Calculated properties

When a vacant Si site paired with the H interstitial in zincblende Si0.5Ge0.5 (F-43m) (ordered alloy, charge state 0, Cs symmetry) is calculated with DFT (r2SCAN), the length of the H–Ge bond at the defect center in a supercell of 64 lattice sites with single-k-point sampling is 1.540 Å and the total spin magnetic moment is 1 Bohr magnetons.